## Na2HSI in P21/m
HSE06 results
calculated largest E_g near the Fermi energy: 4.486 eV
calculated occupied-unoccupied gap: 4.486 eV